Computed values

Task: estimate the r²SCAN result for Rh4InAs3 [Imm2, No. 44].
Answer: real part of the relative permittivity at 633 nm 4.5 and ε2 at 633 nm 22

Q: What does r²SCAN give for ScRh2Sn [Fm-3m, No. 225]?
A: The net magnetic moment μ is 0.18 μB per atom.

Task: estimate the r²SCAN result for Sc4ZnSnO [Cmcm, No. 63].
Answer: mean interband ε″ (800–2500 nm) 32

Q: What does r²SCAN give for iridium-193 Mössbauer spectra of SrCa3Ir [C2/m, No. 12]?
A: The Ir isomer shift relative to Ir metal is 2.40 mm/s.

Task: estimate the r²SCAN result for SrCaZnAsP [Cmc21, No. 36].
Answer: energy separation ΔE to the next valence band 0.00 eV

Task: estimate the r²SCAN result for Hf2Ni4ZnIn [P-3m1].
Answer: Zn quadrupolar coupling constant CQ (absolute value) 23.4 MHz, maximum zinc nuclear quadrupole resonance (NQR) frequency 7.03 MHz, indium electric field gradient (Vzz) 19.2 ×10²¹ V/m², EFG asymmetry (In) 0.00, In quadrupolar coupling constant CQ (absolute value) 358 MHz and maximum indium nuclear quadrupole resonance (NQR) frequency 59.6 MHz

Q: What does r²SCAN give for TbAgPb [P63mc]?
A: The silver electric field gradient (Vzz) is 1.03 ×10²¹ V/m², the EFG asymmetry (Ag) is 0.00, the lead electric field gradient (Vzz) is 12.6 ×10²¹ V/m² and the EFG asymmetry (Pb) is 0.00.

Task: estimate the r²SCAN result for CeIr2Si2 [I4/mmm].
Answer: ρλ along the worst axis 39.7 ×10⁻¹⁶ Ω m²

Q: What does r2SCAN+rVV10 give for chalcopyrite ZnSnAs2 [I-42d, No. 122]?
A: The zinc electric field gradient (Vzz) is -0.24 ×10²¹ V/m², the EFG asymmetry (Zn) is 0.00, the Zn quadrupolar coupling constant CQ (absolute value) is 0.710 MHz, the maximum zinc nuclear quadrupole resonance (NQR) frequency is 0.213 MHz, the tin electric field gradient (Vzz) is 0.39 ×10²¹ V/m² and the EFG asymmetry (Sn) is 0.00.

Task: estimate the r²SCAN result for Pd9InBi2 [P4/mmm].
Answer: mean interband ε″ (800–2500 nm) 42

Task: estimate the r²SCAN result for UNiSb2 [P4/nmm, No. 129].
Answer: net magnetic moment μ 0.00 μB per atom

Task: estimate the r²SCAN result for La2Ag2Sn [Immm, No. 71].
Answer: occupation n_5d per La atom 2.2, centroid of the occupied La 5d PDOS (EF = 0) -1.88 eV, occupation n_4f per La atom 0.1, centroid of the occupied La 4f PDOS (EF = 0) -1.65 eV, occupation n_4d per Ag atom 9.7 and centroid of the occupied Ag 4d PDOS (EF = 0) -5.39 eV

Q: What does r²SCAN give for Ta2Nb5 [C2/m, No. 12]?
A: The incompressibility is 183 GPa.

Q: What does r²SCAN give for Zr2CrIn [P4/mmm, No. 123]?
A: The Zr 4d PDOS at EF (states/eV/Zr atom) is 0.63, the Cr 3d PDOS at EF (states/eV/Cr atom) is 1.38, the In 5s PDOS at EF (states/eV/In atom) is 0.012 and the In 5p PDOS at EF (states/eV/In atom) is 0.18.

Q: What does r²SCAN give for Nb8Au [I4/mmm, No. 139]?
A: The real part of the relative permittivity at 633 nm is -9.8 and the ε2 at 633 nm is 24.

Task: estimate the HSE result for C14H14N2O4Zn [P-1].
Answer: calculated smallest direct gap 3.80 eV and calculated fundamental gap including spin–orbit effects 3.75 eV

Q: What does r²SCAN give for Ni8As2P [Immm, No. 71]?
A: The Ni 3d PDOS at EF (states/eV/Ni atom) is 0.60, the As 4s PDOS at EF (states/eV/As atom) is 0.042, the As 4p PDOS at EF (states/eV/As atom) is 0.24 and the P 3p PDOS at EF (states/eV/P atom) is 0.48.

Q: What does r²SCAN give for Zr2Ni6Rh [C2/m, No. 12]?
A: The saturation magnetic polarisation Js is 0.10 T and the Fermi-level spin polarization is -23 %.

Q: What does r²SCAN give for Ca3AgZn3 [C2/m, No. 12]?
A: The plasma frequency is 3.94 eV, the RMS Fermi velocity is 4.67 ×10⁵ m/s, the ρλ is 16.2 ×10⁻¹⁶ Ω m², the minimum plasma energy ħω_p is 2.88 eV, the maximum plasma frequency is 4.44 eV and the figure of merit ρλ along the optimal transport axis is 12.8 ×10⁻¹⁶ Ω m².

Q: What does r2SCAN+rVV10 give for MgHgSe2 [P21/m, No. 11]?
A: The me* (DOS) is 0.14 m_e, the electron effective density of states (Nc) at 300 K is 1.3e+18 cm^-3, the gap to the next-higher conduction band is 0.72 eV, the mh is 0.42 m_e, the density of states effective mass of holes is 1.6 m_e and the VB effective density of states at 300 K is 5e+19 cm^-3.

Task: estimate the r²SCAN result for Au4Ga2Sn [R-3m, No. 166].
Answer: occupation n_5s per Sn atom 1.6, centroid of the occupied Sn 5s PDOS (EF = 0) -7.33 eV, occupation n_5p per Sn atom 2.8 and centroid of the occupied Sn 5p PDOS (EF = 0) -3.47 eV

Task: estimate the HSE result for Ti6CBr12 [P-1].
Answer: calculated Eg 1.73 eV

Task: estimate the r²SCAN result for RbK2YCl6 [R3, No. 146].
Answer: Eg (r2SCAN, no SOC) 6.04 eV

Task: estimate the r²SCAN result for Ag2CuPS4 [I-4, No. 82].
Answer: energy separation ΔE to the next valence band 0.01 eV